Computed values

At the HSE06 hybrid DFT level, GeSi (P-6m2) shows an ε_∞ of 12.2, a RI of 3.49, a birefringence magnitude of 0.163, a reflectance R (hν < E_g) of 0.308 and a high-frequency polarizability α_∞ of 8.03 Å³ per formula unit.

At the r2SCAN and r2SCAN+rVV10 level, silver phosphide (AgP15) (P-1, No. 2) shows an ε_∞ of 10.1, an ionic contribution to the dielectric constant of 0.54, a RI of 3.17, a birefringence magnitude of 0.680, a reflectance R (hν < E_g) of 0.271 and a high-frequency polarizability α_∞ of 58.2 Å³ per formula unit.

According to r2SCAN+U and HSE06, MgMo2O2(PO4)2 (P1, No. 1) has an ε_∞ of 4.89, an ionic contribution to the dielectric constant of 5.81, a RI of 2.21, a birefringence magnitude of 1.099, a reflectance R (hν < E_g) of 0.142 and a high-frequency polarizability α_∞ of 25.3 Å³ per formula unit.

According to r2SCAN meta-GGA, mercury zinc sulfide (HgZnS2) (I-42d, No. 122) has an ε_∞ of 7.03, an ionic contribution to the dielectric constant of 7.59, a RI of 2.65, a birefringence magnitude of 0.042, a reflectance R (hν < E_g) of 0.205 and a high-frequency polarizability α_∞ of 14.3 Å³ per formula unit.

According to HSE06 hybrid DFT, CsHS2O7 (P-1, No. 2) has an ε_∞ of 2.18, a RI of 1.48, a birefringence magnitude of 0.042, a reflectance R (hν < E_g) of 0.037 and a high-frequency polarizability α_∞ of 11.9 Å³ per formula unit.

According to HSE06 hybrid DFT, NaZnMoO4(OH) (Pnma) has an ε_∞ of 3.08, a RI of 1.76, a birefringence magnitude of 0.066, a reflectance R (hν < E_g) of 0.075 and a high-frequency polarizability α_∞ of 10.8 Å³ per formula unit.

According to HSE06 hybrid DFT, gadolinium chloride (Gd2Cl3) (C2/m, No. 12) has an ε_∞ of 6.43, a RI of 2.54, a birefringence magnitude of 0.628, a reflectance R (hν < E_g) of 0.189 and a high-frequency polarizability α_∞ of 20.4 Å³ per formula unit.

According to r2SCAN meta-GGA, CuPt2S4 (P2/m) has an ε_∞ of 17.0, an ionic contribution to the dielectric constant of 0.91, a RI of 4.12, a birefringence magnitude of 1.153, a reflectance R (hν < E_g) of 0.372 and a high-frequency polarizability α_∞ of 25.2 Å³ per formula unit.

At the HSE06 hybrid DFT level, KZn2(BO3)Cl2 (R32, No. 155) shows an ε_∞ of 2.33, a RI of 1.53, a birefringence magnitude of 0.001, a reflectance R (hν < E_g) of 0.043 and a high-frequency polarizability α_∞ of 13.7 Å³ per formula unit.

At the r2SCAN+U and HSE06 level, zinc chromium vanadium oxide (Zn2CrV3O8) (R-3, No. 148) shows an ε_∞ of 4.50, an ionic contribution to the dielectric constant of 6.69, a RI of 2.12, a birefringence magnitude of 0.040, a reflectance R (hν < E_g) of 0.129 and a high-frequency polarizability α_∞ of 19.0 Å³ per formula unit.

According to HSE06 hybrid DFT, Sn3(PO4)2 (P21/c) has an ε_∞ of 3.23, a RI of 1.80, a birefringence magnitude of 0.039, a reflectance R (hν < E_g) of 0.081 and a high-frequency polarizability α_∞ of 22.9 Å³ per formula unit.

At the r2SCAN meta-GGA level, intermetallic TiAuGa (F-43m, No. 216) shows an ε_∞ of 22.3, an ionic contribution to the dielectric constant of 3.65, a RI of 4.72, a birefringence magnitude of 0.000, a reflectance R (hν < E_g) of 0.423 and a high-frequency polarizability α_∞ of 11.6 Å³ per formula unit.

At the HSE06 hybrid DFT level, Ba2InO3Br (P4/nmm, No. 129) shows an ε_∞ of 3.82, a RI of 1.95, a birefringence magnitude of 0.006, a reflectance R (hν < E_g) of 0.104 and a high-frequency polarizability α_∞ of 16.4 Å³ per formula unit.

At the HSE06 hybrid DFT level, CsZn2(BO3)Cl2 (R32, No. 155) shows an ε_∞ of 2.36, a RI of 1.53, a birefringence magnitude of 0.003, a reflectance R (hν < E_g) of 0.045 and a high-frequency polarizability α_∞ of 15.5 Å³ per formula unit.

According to HSE06 hybrid DFT, Sr4O(SeO3)Se2 (Pm, No. 6) has an ε_∞ of 4.04, a RI of 2.01, a birefringence magnitude of 0.071, a reflectance R (hν < E_g) of 0.113 and a high-frequency polarizability α_∞ of 29.3 Å³ per formula unit.

According to r2SCAN meta-GGA, barium uranium oxide (BaUO4) (Pbcm, No. 57) has an ε_∞ of 4.39, an ionic contribution to the dielectric constant of 10.8, a RI of 2.09, a birefringence magnitude of 0.131, a reflectance R (hν < E_g) of 0.125 and a high-frequency polarizability α_∞ of 12.3 Å³ per formula unit.